{"formula": "PbGeSTe", "sg": "No. 8", "xc": "PBEsol", "electron band mass [m₀]": 0.26}
{"formula": "PbGe₃O₈", "sg": "No. 10", "xc": "r2SCAN", "electron band mass [m₀]": 0.21}
{"formula": "Ga4CO4", "sg": "Cmc21", "xc": "r2SCAN+D4", "electron band mass [m₀]": 0.28}
{"formula": "YAl₂GaN₄", "sg": "No. 25", "xc": "r2SCAN+rVV10", "electron band mass [m₀]": 0.57}
{"formula": "SrAu₂SiS₃Se", "sg": "No. 1", "xc": "r2SCAN", "electron band mass [m₀]": 0.30}
{"formula": "GeSb₂S₄", "sg": "No. 166", "xc": "r2SCAN", "electron band mass [m₀]": 0.24}
{"formula": "Cs₂Na₂SIBr", "sg": "No. 107", "xc": "r2SCAN", "electron band mass [m₀]": 0.35}
{"formula": "CaSF", "sg": "No. 12", "xc": "WC", "electron band mass [m₀]": 0.91}
{"formula": "CaHgI2", "sg": "R-3m", "xc": "rev-vdW-DF2", "electron band mass [m₀]": 0.87}
{"formula": "BaCaH₂O₂At₂", "sg": "No. 8", "xc": "HSE03", "electron band mass [m₀]": 0.28}
{"formula": "RbZnAlBr6", "sg": "P312", "xc": "HSE06", "electron band mass [m₀]": 0.37}
{"formula": "Ag2TeI4", "sg": "I4/m", "xc": "LDA", "electron band mass [m₀]": 0.54}